Calculated properties

According to r2SCAN, amorphous Ta50C25N25 with one Ta atom replaced by V (mean over sites) (remark: not checked against measurements; a learned potential made the glass; sites were chosen for an easy hop of the host's atom) has an impurity–vacancy binding energy with a neighboring V_Ta (positive values mean attraction) of -0.25 eV, an E_m into a neighbouring V_Ta of 0.74 eV and a vacancy-hop activation energy relative to Ta self-diffusion (migration barrier difference minus binding energy) of -0.36 eV.